Simulation summary

SiOCH, modeled as methylated amorphous SiO₂ with 2.8 Si-CH₃ and 1.4 OH per nm², reaction OH* + Hacac → acac* + H2O (Hacac = acetylacetone (enol)), supercell area of 1.45 nm² by ωB97M-V//r2SCAN+rVV10 (remark: not checked against measurements; one patch of a glass that a learned potential made; the slab may have a lower form) -> reaction energy (from the separated reactants to the adsorbed products) 0.06 eV, reaction energy (from the separated reactants to the separated products) 0.09 eV, desorption energy of the gaseous product 0.03 eV
gas-phase dissociation Mo(CO)3(CNMe)⁺ → Mo(CO)2(CNMe) + CO⁺, CNMe: methyl isocyanide by ωB97M-V//ωB97X-D3(BJ) (remark: not checked against measurements; far from the other functionals) -> dissociation energy at 0 K 9.05 eV
amorphous TiO₂ with 4.1×10¹⁴ OH/cm², reaction O-H* + MoCl5 → O-MoCl4* + HCl at a full inhibitor layer of 3-hexyne (bound by hexyne + H* → C6H11*; 2.7 per nm²), supercell area of 1.46 nm² by r2SCAN+rVV10 (remark: not checked against measurements; from a constrained structure, not a true saddle; one patch of a glass that a learned potential made) -> transition-state energy (relative to the separated reactants) -0.41 eV, activation barrier (from the adsorbed state) 0.58 eV, shift of the transition-state energy by the inhibitor (inhibited less uninhibited surface, each at its best site) 0.58 eV
aqueous cleavage of the B-O bond of B(OH)2-OSi(OH)3 (a cluster model of borosilicate glass) by H2O2 (keeping its O-O bond), with 3 extra explicit water molecules and 1 M etchant, via an associative route by LC-ωPBE-D3(BJ)/SMD//B3LYP-D4 (remark: this method missed its lab check) -> Gibbs energy barrier at 25 °C (largest rise from the reactants or any minimum reached first) 62.4 kJ/mol, log10 of the Eyring rate per bond in s⁻¹ (25 °C, 1 mol/L of etchant) 1.9
HCl(a) → Cl(a) + H(a) dissociation step on the Co/Si-terminated CoSi₂(110) facet by harmonic transition-state theory on r2SCAN+rVV10//rev-vdW-DF2 (remark: the same calculation in rev-vdW-DF2 missed its lab check on barriers) -> log10 of the forward rate constant in s⁻¹ (200 °C) 11.6, log10 of the forward rate constant in s⁻¹ (300 °C) 11.6, log10 of the forward rate constant in s⁻¹ (400 °C) 11.6, log10 of the backward rate constant in s⁻¹ (300 °C, per site at unit coverages) 1.5, log10 of the reaction probability per collision from the gas (300 °C) -0.2
a single Al adatom at an A step (with a square microfacet), with Mn in every second site of its edge, of Al(111) by transition-state theory on r2SCAN+rVV10 with PBEsol's prefactor (remark: this method missed its lab check on barriers; the search for paths was incomplete; the added element's arrangement is assumed; only a scale, as the barrier is under 3 kT) -> rate per path of descending the step by exchange (25 °C) 7.1e+11 s⁻¹, rate per path of descending the step by exchange (100 °C) 9.2e+11 s⁻¹, rate per path of descending the step by exchange (250 °C) 1.2e+12 s⁻¹, rate per path of descending the step by exchange (400 °C) 1.5e+12 s⁻¹
gaseous Mo(PH3), name: (phosphine)molybdenum by PBE0-D3(BJ)//ωB97X-D3(BJ) (remark: not checked against measurements; a species has a lower, rearranged form) -> vertical ionization energy 5.67 eV, adiabatic ionization energy 5.62 eV, vertical electron affinity 0.20 eV
amorphous In-Ga oxide (In:Ga = 2:1), In atom (bonded to 5 O; 3.72 Å from the defect) at interstitial H (charge +1; as a hydroxyl; nearest metals Ga at 2.5 Å, Ga at 2.6 Å, In at 2.7 Å, In at 2.8 Å and In at 2.9 Å) by HSE06 on r2SCAN geometries (remark: such values missed their lab check, which had only other elements; a learned potential made the glass; the sign means little, as η is near 1) -> quadrupole coupling C_Q of ¹¹⁵In -209 MHz
gaseous dmbd⁺, doublet, cation of: 2,3-dimethyl-1,3-butadiene by ωB97X-D3(BJ) -> zero-point energy 3.836 eV
gas-phase reaction TiCl3(NSi2H6) → TiCl3 + NSi2H6, NSi2H6: disilylamido by a collision-limit estimate on PBE0-D3(BJ) (remark: not checked against measurements) -> log10 of an upper bound on the high-pressure rate constant in s⁻¹ (200 °C) -19.3, log10 of an upper bound on the high-pressure rate constant in s⁻¹ (300 °C) -12.5, log10 of an upper bound on the high-pressure rate constant in s⁻¹ (400 °C) -7.8
beta-Ga₂O₃ (C2/m) containing 3.2×10²¹ hydrogen atoms per cubic centimeter in place of 5.56% of its oxygen atoms, charge-neutral periodic doping, site bonded to 3 gallium atoms (1 tetrahedral), cell fixed to the undoped r2SCAN lattice, dopant site symmetry m, no spin-orbit interaction by TASK on r2SCAN geometries (remark: not checked against measurements; another form is close in energy, and other methods may prefer it; its carriers are neither clearly free nor bound) -> shift of the valence band edge on doping (aligned at the host's cores) -0.095 eV, spectral weight kept by the valence band edge 83 %, share of the valence band edge on H 0.2 %, shift of the conduction band edge on doping (aligned at the host's cores) 0.353 eV, spectral weight kept by the conduction band edge 90 %, share of the conduction band edge on H 2.5 %
H-covered Si(001)-2×1 with rebonded SB steps, reaction BCl3(g) + H* → BCl2* + HCl(g) (exchange with a surface group; the two bonds swap partners) at a surface Si atom that is rebonded to a step, surface supercell of 4.73 nm² by ωB97M-V//r2SCAN+rVV10 (remark: not checked against measurements) -> adsorption energy before reaction (negative if bound) -0.37 eV, reaction energy (from the separated reactants to the separated products) 0.66 eV, reaction energy (from the separated reactants to the adsorbed products, before desorption) 0.37 eV, desorption energy of the gaseous product 0.29 eV
vacancy-compensated Mg-doped HfO₂ (monoclinic, P21/c) with 3.12% Mg on cation sites and 1.56% vacancies on O sites, lattice-matched to the polar phase's (001) plane under +3% biaxial strain, own minimum-energy orientation, cation disorder from a single Hf₃₁MgO₆₃ SQS by DFT-LDA (remark: not checked against measurements) -> shortest edge of the pseudocubic cell 5.032 Å, middle edge of the pseudocubic cell 5.124 Å, longest edge of the pseudocubic cell 5.329 Å
Au atom occupying an W site in amorphous W₂N, mean across local environments, one per site by r²SCAN (remark: a learned potential made the glass) -> Bader charge of Au -0.99 e, Bader volume of Au 19.0 Å³, magnetic moment of Au 0.0 μB, distance from Au to its nearest atom 2.57 Å
dicobalt silicide (Pnma, #62) by RPBE//rev-vdW-DF2 (remark: a lower electronic state may exist; only collinear orders in a small cell were searched) -> net magnetic moment per formula unit 0.64 μB, largest atomic moment 0.44 μB
gaseous Si(NMe2)(OH), name: (dimethylamido)(hydroxo)silicon by ωB97M-V without VV10//ωB97X-D3(BJ) -> dipole moment 0.54 D